First-principles data

When Au7InGe2 (I4/mmm, tetragonal) is calculated with r²SCAN, the electrons per atom (filled shells, Au 5d) is 9.7, the band centre from the Fermi level (filled shells, Au 5d) is -4.74 eV, the electrons per atom (filled shells, In 5s) is 1.3, the band centre from the Fermi level (filled shells, In 5s) is -6.23 eV, the electrons per atom (filled shells, In 5p) is 2.4 and the band centre from the Fermi level (filled shells, In 5p) is -4.17 eV.
We ran r²SCAN on Mg6Zn2Sn (Immm) and found that its colour CIELAB (L*) is 91, its colour CIELAB (a*) is 0.00, its colour CIELAB (b*) is -1 and its colour CIELAB (C*) is 1.
We ran r²SCAN on MgRh2Al10 (Cmcm, orthorhombic) and found that its states at the Fermi level is 0.21 per eV per atom.
We ran r²SCAN on Ba8InGe2 (C2/m, monoclinic) and found that its elastic constant (C46) is -2.0 GPa.
When Cs2LiCuF6 (P-3m1, trigonal) is calculated with r²SCAN, the electron density of states mass is 26 m_e, the effective density of conduction states at 300 K is 3.3e+21 per cm³, the distance to the next conduction band of its spin is 0.00 eV, the hole mass is 35 m_e, the hole density of states mass is 20 m_e and the effective density of valence states at 300 K is 2.2e+21 per cm³.
When MgTeO3 (Pnma, orthorhombic) is calculated with r²SCAN, the bulk over shear modulus is 1.54, the longitudinal sound speed is 4.71 km/s, the transverse sound speed is 2.78 km/s, the mean sound speed is 3.08 km/s, the Debye temperature is 383 K and the minimum lattice thermal conductivity is 1.0 W/(m K).
We ran r²SCAN on Nb4AuB2S (P-6m2, hexagonal) and found that its wavelength (dip in reflectance) is 530 nm and its reflectance (dip in reflectance) is 42 %.
We ran r²SCAN on ZrTiSbP (P63mc, hexagonal) and found that its interband ε2 (3 eV) is 21 and its interband ε2 (5 eV) is 9.0.
When LiTiO2 (Fddd, orthorhombic) is calculated with r2SCAN+U, the elastic constant (C11) is 391 GPa, the elastic constant (C12) is 107 GPa, the elastic constant (C13) is 57.6 GPa, the elastic constant (C22) is 398 GPa, the elastic constant (C23) is 39.0 GPa and the elastic constant (C33) is 166 GPa.
When Zr5Co2Pd2 (Cmce, orthorhombic) is calculated with r²SCAN, the formation energy is -0.35 eV per atom.
When La4Bi2AsN2 (C2/m, monoclinic) is calculated with r2SCAN+rVV10, the mean Bader basin volume (La) is 25.1 Å³, the mean Bader basin volume (Bi) is 52.1 Å³, the mean Bader basin volume (As) is 37.7 Å³ and the mean Bader basin volume (N) is 16.9 Å³.
We ran r2SCAN+U shifted to the HSE06 gap on GdCr3(BO3)4 (R32, rhombohedral) and found that its onset of direct absorption at 1 per μm is 5.00 eV, its calculated onset above band gap is 0.21 eV, its onset of direct absorption at 10 per μm is 5.37 eV, its direct absorption at 589 nm is 0.00 per μm and its efficiency of an ideal solar cell 0.5 μm thick by direct absorption is 0.0 %.
We ran HSE on Ta2PtS5 (Cmcm, orthorhombic) and found that its calculated band gap is 0.40 eV.
We ran r²SCAN on Pd2Cu3Zn3 (Pmmm) and found that its mean interband ε2 from 800 to 2500 nm is 34.
When TiV2B2 (P4/mbm, tetragonal) is calculated with r²SCAN, the permittivity at 633 nm (ε1) is 5.0 and the permittivity at 633 nm (ε2) is 26.
We ran r2SCAN+rVV10 on Ba2Cu2USe6 (C2/m, monoclinic) and found that its volume is 27.8 Å³ per atom.